Calculated properties

Formula	Space group	Case	Method	Remark	Result
IrAl(110) slab with one W atom substituted at the Ir site 0.3 Å below its Al/Ir-terminated surface	-	-	rev-vdW-DF2	this method missed its lab check on pure metals	substitution energy (W taken from solid W, Ir returned to solid Ir) 2.45 eV; segregation energy (from the like site 4.4 Å deep, negative if this site is favored) -0.51 eV
gas-phase oxidative addition of HCl to CoCl2 to form CoHCl3	-	-	PBE0-D3(BJ)//ωB97X-D3(BJ)	the same calculation in ωB97M-V missed its lab check on transition metals' reaction enthalpies; spin-contaminated; a species has a lower, rearranged form	reaction enthalpy at 298 K 197.5 kJ/mol
HfNi2Si2	I4/mmm	-	HSE06 hybrid DFT	not checked against measurements	Fermi surface area summed over both spins 31.2 Å⁻²; mean Fermi velocity 7.82 ×10⁵ m/s; density of states at the Fermi level 0.341 states/(eV atom)
Ir_Pd point defect in a free-standing Cairo-pentagonal PdS2 monolayer	-	-	HSE06 hybrid DFT	a hybrid suits the metal reservoir poorly; a lower bound, as the guest's own compounds aren't counted; not checked against measurements	formation energy when neutral (S-rich, with Ir from fcc Ir) -0.17 eV; formation energy when neutral (Pd-rich, with Ir from fcc Ir) 1.11 eV
amorphous InGaZnO_x (In/Ga/Zn molar ratio 1/3/2)	-	In atom (bonded to 6 O at 2.08 to 2.25 Å), defect-free, quenched sample 7	LAK on r²SCAN geometries	such values missed their lab check, which had only other elements; a learned potential made the glass	quadrupole coupling C_Q of ¹¹⁵In 188 MHz
surface decomposition of CH3NCCH2* to CH2CNCH2* + H* on the Si termination of CoSi2(111)	-	-	harmonic transition-state theory on rev-vdW-DF2	this method missed its lab check on barriers	log10 of the forward rate constant in s⁻¹ (200 °C) -1.8; log10 of the forward rate constant in s⁻¹ (300 °C) 0.7; log10 of the forward rate constant in s⁻¹ (400 °C) 2.4; log10 of the backward rate constant in s⁻¹ (300 °C, per site at unit coverages) 9.0; log10 of the reaction probability per collision from the gas (300 °C) 0.0
one Ru atom on free-standing pristine monolayer InSe	-	-	rev-vdW-DF2 on r²SCAN+rVV10 geometries	not checked against measurements; may not be converged	barrier to pass through the sheet from its deepest site 3.04 eV
gas-phase reaction GeH2(PMe3) → GeH2 + PMe3	-	-	ωB97M-V//PBE0-D3(BJ)	not checked against measurements	bond dissociation enthalpy at 298 K 134.9 kJ/mol; Gibbs energy of reaction at 298 K and 1 bar 93 kJ/mol; Gibbs energy of reaction at 500 K and 1 bar 65 kJ/mol; Gibbs energy of reaction at 700 K and 1 bar 37 kJ/mol
single Pb atom on free-standing monolayer 1H-MoSe2 with a V_MoSe6 vacancy complex (one Mo and its six Se neighbours missing)	-	-	RPBE on r²SCAN+rVV10 geometries	the same calculation in r2SCAN+rVV10 missed its lab check; the empty opening is metastable	binding energy (at its deepest site, against the free atom, positive if bound) 5.45 eV
monoclinic (P21/c) Hf0.5Zr0.5O2 with Al on 6.25% and Ga on 6.25% of cation sites and compensating vacancies on 3.12% of O sites	-	stress-free, one quasi-random Hf14Zr14Al2Ga2O62 cell	r2SCAN meta-GGA	not checked against measurements	shortest edge of the pseudocubic cell 5.104 Å; middle edge of the pseudocubic cell 5.148 Å; longest edge of the pseudocubic cell 5.299 Å
the reaction CH2C(C)C(C)CHO* + O* → CH2C(C)C(C)CO* + OH* on Ru(0001)	-	-	non-spin-polarized r²SCAN+rVV10//rev-vdW-DF2	the same calculation in rev-vdW-DF2 missed its lab check; these minima needn't be the lowest	forward barrier from the local minimum just before the transition state 1.296 eV; reverse barrier from the local minimum just after the transition state 0.867 eV
HfN	Fm-3m	Hf vacancy hopping, self-diffusion, rich limits set by the pure elements or spontaneous vacancies, ignoring other compounds	RPBE on r²SCAN geometries	the same calculation in r2SCAN missed its lab check; diffusion in real samples may be far faster	activation energy of diffusion with equilibrium vacancies (Hf-rich) 5.19 eV; activation energy of diffusion with equilibrium vacancies (N-rich) 4.42 eV
Si monovacancy near the interface between Si4O5N2 and Si(001)	-	8.9 Å into the Si from interface 2, at a site bonded to 4 Si	HSE06 hybrid DFT	one site in one model; a nearby site is lower; a lower state of another sort isn't counted; a broken-symmetry spin state; this method missed its lab check	transition level above valence band of Si (+1/0) 0.08 eV; transition level below conduction band of Si (+1/0) 1.05 eV; transition level above valence band of amorphous Si4O5N2 (+1/0) 2.26 eV; transition level below conduction band of amorphous Si4O5N2 (+1/0) 3.74 eV; transition level above valence band of Si (0/-1) 0.72 eV; transition level below conduction band of Si (0/-1) 0.41 eV
fragmentation CHOH(a) → CH(a) + OH(a) on (10-11)-oriented ε-TaN with nitrogen termination	-	-	harmonic transition-state theory on rev-vdW-DF2	this method missed its lab check on barriers	log10 of the forward rate constant in s⁻¹ (200 °C) 13.0; log10 of the forward rate constant in s⁻¹ (300 °C) 13.0; log10 of the forward rate constant in s⁻¹ (400 °C) 13.0; log10 of the backward rate constant in s⁻¹ (300 °C, per site at unit coverages) -7.6
amorphous indium-zinc oxide (1:2 In:Zn)	-	O atom (bonded to 2 In and 2 Zn; 3.39 Å from the defect) at interstitial H (charge -1; as H on metal; nearest metals Zn at 1.7 Å, Zn at 1.8 Å, In at 2.1 Å, Zn at 3.1 Å and Zn at 3.7 Å)	r2SCAN meta-GGA	such values missed their lab check; a learned potential made the glass; usually not the lowest form at this charge; the sign means little, as η is near 1	quadrupole coupling C_Q of ¹⁷O -3.82 MHz; field-gradient asymmetry η 0.92
gas-phase ion-pair formation e⁻ + HfMeCl → HfMe⁺ + Cl⁻ + e⁻	-	-	CCSD(T)//ωB97X-D3(BJ)	not checked against measurements; spin-contaminated	thermochemical threshold energy at 0 K 8.08 eV